DFT results

## tetragonal HfBa2O4 [I4/mmm, No. 139]
PBE0 results
calculated E_g: 5.6 eV

## stannite-type CZGS
HSE06 results
calculated E_g: 1.7 eV
lab value: band gap = 2.25 eV (stannite, 300 K, direct)

## monoclinic TiPmO3Cl [C2/m, No. 12]
HSE06 results
remark: 4f levels left out
calculated E_g: 5.0 eV

## trigonal ordered CuIn0.5Ga0.5O2 [P-3m1, No. 164]
HSE06 results
calculated E_g: 1.9 eV